DFT results

Nd3TaO7 (space group C2221)
functional: r2SCAN
elastic constant C11: 161 GPa
elastic constant C12: 82.1 GPa
elastic constant C13: 98.7 GPa
elastic constant C22: 261 GPa
elastic constant C23: 116 GPa
elastic constant C33: 299 GPa

rhombohedral Na₃Rh₃SnO₈ (space group R3̄m)
functional: r2SCAN
nearest-neighbour Rh–O distance: 2.07 angstrom
nearest-neighbour Sn–O distance: 2.08 angstrom
nearest-neighbour Na–O distance: 2.40 angstrom

monoclinic Ce₅UN₆ (space group C2/m)
functional: r2SCAN
N(EF) including spin-orbit coupling: 0.53 per eV per atom

CsPdP2O7 (space group C2)
functional: r2SCAN
electron occupation of the 2p subshell per oxygen atom: 5.0
occupied O 2p band center relative to the valence band maximum: -3.72 eV

trigonal CsNiCuH₆ (space group P312)
functional: r2SCAN
in-plane (ab) electron effective mass: 0.39 mₑ
conduction-band effective mass along c: 1.9 mₑ

cubic SrPd₄Ag (space group F4̄3m)
functional: r2SCAN
average Bader volume per Sr atom: 16.4 Å3
average Bader volume per Pd atom: 18.6 Å3
average Bader volume per Ag atom: 19.9 Å3

tetragonal FrNaPo (space group P4/nmm)
functional: r²SCAN+rVV10
in-plane (ab) electron effective mass: 0.17 mₑ
conduction-band effective mass along c: 0.18 mₑ

monoclinic YAu₆Al (space group C2/m)
functional: r2SCAN
Y-site Vzz: 2.19 ×10²¹ V/m²
quadrupole asymmetry parameter for yttrium: 0.38
Al-site Vzz: -2.32 ×10²¹ V/m²
quadrupole asymmetry parameter for aluminum: 0.42
magnitude of the Al quadrupole coupling constant: 8.23 MHz
Al NQR frequency ν_NQR (highest line): 2.39 MHz